First-principles data

At the vdW-DF-cx level, HfTi2SSe5 (space group P3m1) shows a N(E) within ~0.2 eV of EF of 0.225 states/eV per atom.
At the LDA level, tetragonal Cu4Zn3 (space group I4/mmm, #139) shows a N(E) within ~0.2 eV of EF of 0.272 states/eV per atom.
According to HSE06, tetragonal VSiP (space group P4/nmm, #129) (lattice fixed to that of TaSiP) has a N(E) within ~0.2 eV of EF of 0.128 states/eV per atom.
At the PBEsol level, PrAgAl3 (space group I4mm) (+1.5% biaxial strain in the (100) plane) shows a N(E) within ~0.2 eV of EF of 1.779 states/eV per atom, a spin polarisation near the Fermi level of 81.62 %, a largest on-site spin moment of 2.111 μB and a ΔE vs. the undeformed cell of 3.787 meV atom⁻¹.
At the HSE06 level, rhombohedral elemental bismuth (-2% equibiaxial strain in (10-10)) shows a N(E) within ~0.2 eV of EF of 0.045 states/eV per atom.
At the optB86b-vdW level, cubic Pd3Al (space group Fm-3m, #225) shows a N(E) within ~0.2 eV of EF of 0.389 states/eV per atom and an avg. Fermi velocity vF of 6.245 10⁵ m/s.
At the HSE06 level, tetragonal Ti2MnPt2CuIn2 (space group P-4m2, #115) shows a N(E) within ~0.2 eV of EF of 0.385 states/eV per atom, a spin polarisation near the Fermi level of -10.52 % and a largest on-site spin moment of 4.255 μB.
At the LDA (VWN) level, cubic TiAl3N4 (space group Pm-3m, #221) (lattice fixed to that of Al3InN4) shows a N(E) within ~0.2 eV of EF of 0.207 states/eV per atom and a largest on-site spin moment of 0.000 μB.
At the mBEEF level, 1T-TiTe2 (space group P-3m1) (-1% biaxial strain in the (11-20) plane) shows a N(E) within ~0.2 eV of EF of 0.418 states/eV per atom and an avg. Fermi velocity vF of 4.249 10⁵ m/s.
At the r2SCAN level, orthorhombic La2YBiTe2 (space group Imm2, #44) (-2.4% uniaxial strain parallel to [001]) shows a N(E) within ~0.2 eV of EF of 0.542 states/eV per atom, a ΔE vs. the undeformed cell of 3.372 meV atom⁻¹ and a σ (uniaxial, tension positive) of -1.324 GPa.
At the LAK level, tetragonal HfTiSi (space group P4/nmm, #129) shows a N(E) within ~0.2 eV of EF of 0.747 states/eV per atom.
At the PBEsol level, tetragonal WMn2Ge (space group P4/mmm, #123) (+0.75% equibiaxial strain in (001)) shows a N(E) within ~0.2 eV of EF of 0.454 states/eV per atom, an avg. Fermi velocity vF of 3.363 10⁵ m/s, a ΔE vs. the undeformed cell of 2.023 meV atom⁻¹ and a mean in-plane normal stress in the tension-positive convention of 3.408 GPa.